DFT results

BaNb2O6 (P63/m) was studied in r2SCAN meta-GGA, where its magnetic moment equals 0.00 μB per atom. Within DFT (PBE), Rb3BeF5 (P-43m) is found to have a magnetic moment of 0.00 μB per atom. Within r2SCAN meta-GGA, CrFe2Ge2Sb (Amm2) is found to have a magnetic moment of 1.08 μB per atom. K2PdBr6 (Fm-3m) was studied in r2SCAN meta-GGA, where its magnetic moment equals 0.00 μB per atom. Within DFT (PBE), In2HfF6 (P-3m1) is found to have a magnetic moment of 0.00 μB per atom. Mg(BF4)I (P42/ncm) was studied in r2SCAN meta-GGA, where its magnetic moment equals 0.00 μB per atom. Within r2SCAN meta-GGA, Na2HgO2 (I4/mmm) is found to have a magnetic moment of 0.00 μB per atom. CoOF (P212121) was studied in r²SCAN+U, where its magnetic moment equals 0.00 μB per atom. Within r2SCAN meta-GGA, Al3RhO6 (R-3) is found to have a magnetic moment of 0.00 μB per atom. Within r2SCAN meta-GGA, Tl6TaVS8 (P-43m) is found to have a magnetic moment of 0.00 μB per atom. Fe2WBr12 (P-31m) was studied in r²SCAN+rVV10, where its magnetic moment equals 0.00 μB per atom. Within HSE06 hybrid DFT, Cu2CdO2 (P41212) is found to have a magnetic moment of 0.00 μB per atom.